Computed values

SrHgO$_2$ [R-3m, rhombohedral] by r2SCANh → calculated smallest direct gap 4.013 eV
lanthanum sulfobromide [P4/nmm, tetragonal] by HSE06@PBE → calculated smallest direct gap 1.993 eV
carborundum [P-6m2, hexagonal], under biaxial strain of -0.5% in the (0001) plane by HSE06 → calculated smallest direct gap 2.693 eV; vs experimental value: unstrained SiC (cubic, F-43m): smallest direct gap 6.0 eV (300 K)
nitratine (nitrate of soda) by HSE06@PBE → calculated smallest direct gap 5.516 eV
cubic K3Sb [Fm-3m] by GW (G₀W₀@PBE) → calculated smallest direct gap 1.412 eV; vs experimental value: band gap 1.4 eV (cubic, p-type photocathode)
ordered ZnS$_{0.5}$Te$_{0.5}$ [R3m, rhombohedral], under biaxial strain of +1.5% in the (0001) plane by HSE06@PBE → calculated smallest direct gap 1.143 eV
Al$_3$PAs$_2$ [I-4m2, tetragonal] by WC → calculated smallest direct gap 1.714 eV
NaCl-type strontia by PBEsol → calculated smallest direct gap 3.274 eV; vs experimental value: smallest direct gap 5.79 eV (NaCl type, single crystal, 2 K, direct gap at X point)
tetragonal platinum monosulfide, under uniaxial strain of +1.5% in the [001] direction by GW (G₀W₀@PBE) → calculated smallest direct gap 1.114 eV; vs experimental value: unstrained PtS (P42/mmc): band gap 0.64 eV (thermal gap)
dipotassium peroxide [P6$_3$/mmc, hexagonal] by PBE0@PBE → calculated smallest direct gap 5.107 eV
cubic sodium tetraselenoantimonate [I-43m, cubic], under biaxial strain of +0.5% in the (001) plane by revPBE → calculated smallest direct gap 0.898 eV
K2AuP [Cmcm], on the lattice of K2AgP by PBEsol0 → calculated smallest direct gap 2.003 eV